Simulation summary

Task: estimate the r²SCAN + SOC result for AlFe₆Ge in P4/mmm.
Answer: orbital contribution to the Al magnetic moment with spins oriented along the c axis -0.002 μ_B and local orbital moment on Al for spin quantisation along the a axis -0.003 μ_B

Task: estimate the r²SCAN result for CrCsP₂S₇ in C2 (at 600 K).
Answer: third- to second-order force ratio F_3/F_2 in percent at classical thermal displacements 24, 4ph percentage of the scattering rate of heat-carrying modes 32 and percentage contribution of tunneling to thermal conductivity 43

Task: estimate the r²SCAN result for monoclinic Li₂SO₄ (at 300 K).
Answer: cutoff frequency for 50% of the phonon heat transport 59 cm^-1

Task: estimate the r²SCAN+rVV10 with HSE06 band edges result for P-4m2 AlInAs2(100) [zincblende (110)] on P4/nmm Bi2OS2(001).
Answer: valence-band edge of AlInAs₂ above that of Bi₂OS₂ 0.56 eV and conduction-band edge of AlInAs₂ above that of Bi₂OS₂ 1.30 eV

Task: estimate the HSE06 with a spin-orbit shift result for a GeI₂/BiITe van der Waals heterostructure.
Answer: calculated energy gap of BiITe 0.974 eV and calculated energy gap of GeI₂ 2.665 eV

Task: estimate the r²SCAN+rVV10 result for Ba2P in Pnnm.
Answer: mean atomic volume 45.4 Å^3/atom

Q: What does r²SCAN give for CoNd₂BaS₅ in I4/mcm?
A: The average net Bader charge per Ba atom is 1.54 e, the average net Bader charge per Nd atom is 1.94 e, the average net Bader charge per Co atom is 0.89 e and the average net Bader charge per S atom is -1.26 e.

Task: estimate the G0W0 and the Wannier-Mott model, for the lowest exciton, which may be dark or indirect result for pyrite-type RuS₂ (on the r2SCAN structure) (remark: estimated for the indirect exciton, with the direct one at 1.42 eV, and with the binding by the Wannier–Mott model).
Answer: calculated optical bandgap 1.18 eV
When RuS2 (Pa-3) is measured, the band gap is 1.4 eV.